Q: What does DFT-r2SCAN give for MgCuH3 (Ama2, orthorhombic)?
A: The NN Cu–H separation is 1.60 Å and the NN Mg–H separation is 1.91 Å.

Q: What does DFT-r2SCAN give for Y4PtPS2 (P2/m, monoclinic)?
A: The NN Y–P separation is 2.80 Å, the NN Y–Pt separation is 2.81 Å and the NN Y–S separation is 2.84 Å.

Task: estimate the DFT-r2SCAN result for Li4PdP2S8 (P-1, triclinic).
Answer: NN P–S separation 2.01 Å, NN Pd–S separation 2.34 Å and NN Li–S separation 2.50 Å

Task: estimate the DFT-r2SCAN result for NaPuWO4(SeO4) (I-4, tetragonal).
Answer: NN Se–O separation 1.65 Å, NN W–O separation 1.79 Å, NN Pu–O separation 2.40 Å and NN Na–O separation 2.53 Å

Q: What does r2SCAN+rVV10 give for C9H7BrN2O4 (P21, monoclinic)?
A: The NN H–O separation is 0.99 Å, the NN H–N separation is 1.01 Å, the NN C–H separation is 1.08 Å, the NN C–O separation is 1.22 Å, the NN O–N separation is 1.22 Å and the nearest-neighbour C–C distance is 1.38 Å.

Task: estimate the r2SCAN+U result for BaCoPaO5 (C2/c, monoclinic).
Answer: NN Co–O separation 1.87 Å, NN Pa–O separation 2.13 Å and NN Ba–O separation 2.60 Å

Task: estimate the DFT-r2SCAN result for Tl2PbNp3O12 (R-3m, rhombohedral).
Answer: NN Np–O separation 1.84 Å, NN Tl–O separation 2.69 Å and NN Pb–O separation 2.85 Å

Q: What does DFT-r2SCAN give for NbFeGe (Amm2, orthorhombic)?
A: The NN Fe–Ge separation is 2.43 Å and the NN Nb–Ge separation is 2.64 Å.

Task: estimate the DFT-r2SCAN result for Y2RhSb (P21/m, monoclinic).
Answer: NN Y–Rh separation 2.86 Å and NN Rh–Sb separation 2.87 Å

Task: estimate the DFT-r2SCAN result for Sr3Al2SnSi (Imm2).
Answer: nearest-neighbour Al–Al distance 2.54 Å, NN Al–Si separation 2.56 Å, NN Al–Sn separation 2.68 Å, NN Sr–Al separation 3.30 Å and NN Sr–Sn separation 3.40 Å

Q: What does DFT-r2SCAN give for Nb5Ni (Cmmm)?
A: The nearest-neighbour Nb–Nb distance is 2.77 Å and the NN Nb–Ni separation is 2.77 Å.

Q: What does r2SCAN+rVV10 give for KPu4Br8 (R-3m, rhombohedral)?
A: The NN Pu–Br separation is 2.98 Å and the NN K–Br separation is 3.20 Å.

Q: What does DFT-r2SCAN give for Pd4AgP (C2/c)?
A: The NN Pd–P separation is 2.25 Å and the NN Pd–Ag separation is 2.81 Å.

Q: What does DFT-r2SCAN give for YSc2Pd9 (P4/mmm, tetragonal)?
A: The nearest-neighbour Pd–Pd distance is 2.80 Å, the NN Sc–Pd separation is 2.80 Å and the NN Y–Pd separation is 2.84 Å.

Q: What does DFT-r2SCAN give for PdIn3Sn (C2/m)?
A: The NN Pd–Sn separation is 2.71 Å and the NN Pd–In separation is 2.72 Å.

Task: estimate the DFT-r2SCAN result for Ca3Pt2In3 (P-62m).
Answer: NN Pt–In separation 2.86 Å and NN Ca–Pt separation 3.03 Å